First-principles data

We ran DFT-HSE06 on Li substituting for Cu (site 2 of 3) in Y6CoCu5 [C2/m] (1 in 10) and found that its near-Fermi-level density of states (DOS, window half-width ≈ 0.4 eV) is 0.560 states/eV per atom.
When neutral V_Ir in rhombohedral Sc4IrCu2In [No. 166] (32-atom supercell) is calculated with r²SCAN+D3(BJ), the near-Fermi-level density of states (DOS, window half-width ≈ 0.4 eV) is 0.658 states/eV per atom.
When neutral V_Te (site 2 of 2) in monoclinic Zr2Te [No. 12] (36-atom supercell) is calculated with DFT-PBEsol, the near-Fermi-level density of states (DOS, window half-width ≈ 0.4 eV) is 0.920 states/eV per atom.
We ran DFT-PBEsol on hexagonal Ba3In5 [No. 194] and found that its near-Fermi-level density of states (DOS, window half-width ≈ 0.4 eV) is 0.559 states/eV per atom.
When Cu2GeS3 [Imm2] is calculated with optB88-vdW, the near-Fermi-level density of states (DOS, window half-width ≈ 0.4 eV) is 0.135 states/eV per atom.
We ran DFT-r2SCAN on neutral V_Pt (next to 5 Sb and 1 Sn) in monoclinic Pt2SnSb3 [No. 6] (24-atom supercell) and found that its near-Fermi-level density of states (DOS, window half-width ≈ 0.4 eV) is 0.353 states/eV per atom.
We ran AM05 on hexagonal Sr3IrN3 [No. 176] and found that its near-Fermi-level density of states (DOS, window half-width ≈ 0.4 eV) is 0.626 states/eV per atom.
We ran optB88-vdW on BaZnBiSb [C2/m] and found that its near-Fermi-level density of states (DOS, window half-width ≈ 0.4 eV) is 0.236 states/eV per atom.
When tetragonal Y2Ir3NiAl4 [No. 115] is calculated with DFT-HSE06, the near-Fermi-level density of states (DOS, window half-width ≈ 0.4 eV) is 0.419 states/eV per atom.
When a neutral O vacancy (site 1 of 4) in LaTi2AlO6 [Pmc21] (40-atom cell) is calculated with DFT (LDA), the near-Fermi-level density of states (DOS, window half-width ≈ 0.4 eV) is 0.504 states/eV per atom.
When neutral V_Ca in monoclinic CaPt3B [No. 6] (30-atom supercell) is calculated with r²SCAN+SOC, the near-Fermi-level density of states (DOS, window half-width ≈ 0.4 eV) is 0.375 states/eV per atom.
We ran DFT-HSE06 on neutral V_Ca in cubic CaRhCu4 [No. 216] (24-atom supercell) and found that its near-Fermi-level density of states (DOS, window half-width ≈ 0.4 eV) is 0.292 states/eV per atom.
We ran DFT-HSE06 on Ti_Al in B2 rhodium aluminide (1 out of 16) and found that its near-Fermi-level density of states (DOS, window half-width ≈ 0.4 eV) is 0.262 states/eV per atom.
When NbRh3 [Pm-3m] is calculated with rSCAN, the near-Fermi-level density of states (DOS, window half-width ≈ 0.4 eV) is 0.600 states/eV per atom.
When neutral V_La in tetragonal CaMgLaAg [No. 99] (32-atom supercell) is calculated with SOGGA11 (remark: doubtful: the cell isn't fully relaxed), the near-Fermi-level density of states (DOS, window half-width ≈ 0.4 eV) is 0.862 states/eV per atom.
We ran DFT-r2SCAN on a neutral Ni vacancy (next to 4 Ge and 8 Ni) in TiNi6Ge [P4/mmm] (32-atom cell) and found that its near-Fermi-level density of states (DOS, window half-width ≈ 0.4 eV) is 0.556 states/eV per atom.
When Hf substituting for Sc in ScAu [Pm-3m] (1 in 16) is calculated with DFT-r2SCAN, the near-Fermi-level density of states (DOS, window half-width ≈ 0.4 eV) is 0.729 states/eV per atom.
When tetragonal ScNbAs [No. 129] is calculated with r²SCAN+rVV10, the near-Fermi-level density of states (DOS, window half-width ≈ 0.4 eV) is 0.589 states/eV per atom.
We ran DFT-HSE06 on RbNaHgF6 [P312] (remark: doubtful: the average over energy may be far from the value at the Fermi level itself, and can even change the other way) and found that its near-Fermi-level density of states (DOS, window half-width ≈ 0.4 eV) is 0.617 states/eV per atom.
We ran DFT-r2SCAN on Be_Ge in L12 Ni3Ge (1 out of 8) and found that its near-Fermi-level density of states (DOS, window half-width ≈ 0.4 eV) is 0.601 states/eV per atom, its near-E_F spin polarization is -27.26 %, its net μ_spin per cell is 3.305 μB and its maximum local spin moment is 0.205 μB.
We ran WC on monoclinic YPd2Au8 [No. 12] and found that its near-Fermi-level density of states (DOS, window half-width ≈ 0.4 eV) is 0.391 states/eV per atom.
We ran DFT-PBEsol on tetragonal Sr2Zn4GaSn3 [No. 115] and found that its near-Fermi-level density of states (DOS, window half-width ≈ 0.4 eV) is 0.276 states/eV per atom.
We ran M06-SX on neutral Sn_Rh in rhombohedral Sr2Rh3Sn [No. 166] (24-atom supercell) and found that its near-Fermi-level density of states (DOS, window half-width ≈ 0.4 eV) is 0.301 states/eV per atom.
We ran DFT-HSE06 on In_Zn (4-fold site) in orthorhombic Ba2Au4AgZn3 [No. 21] (1 out of 9) and found that its near-Fermi-level density of states (DOS, window half-width ≈ 0.4 eV) is 0.375 states/eV per atom.
We ran HISS on La substituting for Ca in CaY2ZrAs4 [P2/m] (1 in 4) and found that its near-Fermi-level density of states (DOS, window half-width ≈ 0.4 eV) is 0.105 states/eV per atom.
When Al_V in L10 VIr (1 out of 16) is calculated with r²SCAN+SOC, the near-Fermi-level density of states (DOS, window half-width ≈ 0.4 eV) is 0.993 states/eV per atom.
We ran rVV10 on Br_Se (site 1 of 4) in 6R-tantalum diselenide [No. 160] (1 out of 16) and found that its near-Fermi-level density of states (DOS, window half-width ≈ 0.4 eV) is 0.618 states/eV per atom.
We ran DFT-r2SCAN on a neutral Hf vacancy (3-fold site) in Hf2SnS5Te [P3m1] (36-atom cell) and found that its near-Fermi-level density of states (DOS, window half-width ≈ 0.4 eV) is 0.116 states/eV per atom.
When neutral V_W (site 1 of 4) in monoclinic Ta2W4Mo [No. 8] (28-atom supercell) is calculated with DFT-r2SCAN, the near-Fermi-level density of states (DOS, window half-width ≈ 0.4 eV) is 0.561 states/eV per atom.
When orthorhombic Pd3S [No. 63] is calculated with OFR2 (remark: doubtful: the average over energy may be far from the value at the Fermi level itself, and can even change the other way), the near-Fermi-level density of states (DOS, window half-width ≈ 0.4 eV) is 0.557 states/eV per atom.
When tetragonal MgHf2In [No. 123] is calculated with DFT-PBEsol, the near-Fermi-level density of states (DOS, window half-width ≈ 0.4 eV) is 0.814 states/eV per atom.
When neutral V_Ti (site 2 of 3) in tetragonal Ti5Pt4Pd [No. 123] (40-atom supercell) is calculated with BEEF-vdW, the near-Fermi-level density of states (DOS, window half-width ≈ 0.4 eV) is 1.070 states/eV per atom.